{"formula": "FeSi-type ruthenium monosilicide", "sg": "No. 198", "case": "Auᵢ, best-case growth conditions for incorporation, μ_Au = 0 eV with the elemental standard state as zero", "xc": "r2SCAN with HSE06 band edges", "remark": "an unsure finite-size correction; a lower state may be missing; the defect may not keep this charge in a larger cell; not checked against measurements", "defect formation energy at the valence band maximum (q = +2) [eV]": 6.47}
{"formula": "amorphous 2:1:3 indium-gallium-zinc oxide", "case": "O atom (bonded to 1 In, 2 Ga and 1 Zn; 3.52 Å from the defect) at an O vacancy holding one H (charge +1; as H on metal; the missing O was bonded to 1 In, 1 Ga and 2 Zn; nearest metals Zn at 1.8 Å, Zn at 1.9 Å, In at 2.2 Å, Ga at 2.3 Å and Zn at 3.4 Å)", "xc": "r2SCAN meta-GGA", "remark": "such values missed their lab check; a learned potential made the glass", "¹⁷O quadrupole coupling constant (C_Q) [MHz]": 2.28, "asymmetry parameter of the nuclear quadrupole interaction": 0.82}
{"formula": "Co–CH₃C(O)CC(CH₃)O bond cleavage, Co(CH₃C(O)CC(CH₃)O)* → Co* + CH₃C(O)CC(CH₃)O*, on Co/Si-terminated CoSi₂ (110)", "xc": "harmonic transition-state theory on rev-vdW-DF2", "remark": "this method missed its lab check on barriers; the surface itself rearranges; the barrier may be too low, as DFT didn't follow the whole path", "base-10 logarithm of the per-site reverse rate constant in s⁻¹ at 300 °C and unit coverages": 5.8}
{"formula": "SiC", "sg": "P63mc", "case": "Be on Si's site at the C core of the basal 90° Shockley partial, 4H polytype, Burgers vector 1/3⟨1-100⟩, line along ⟨11-20⟩, glide plane (0001), core structure: glide set, with the double-period reconstruction, one defect per 12.3 Å of line", "xc": "r2SCAN meta-GGA", "Be nearest-neighbour distance at the dislocation core (q = -1) [angstrom]": 1.70, "q_Löwdin(Be) at the dislocation core, defect charge q = -1 [e]": 1.49, "Hirshfeld μ(Be), core site, charge state -1 [μB]": 0.02, "separation between the most favourable binding site and the centre of the dislocation core in charge state -1 [angstrom]": 0.9, "excess Voronoi volume of its most stable site in the clean dislocation core, for charge state -1 [%]": 5.9}